Computed values

Task: estimate the r²SCAN+rVV10 result for SiH2(NHtBu)2 adsorbed on Si(100)-(2×1), with one H on each dimer atom (coverage 0.42 per nm², intact).
Answer: smallest interatomic distance between non-bonded adsorbate H and surface H atoms 2.17 Å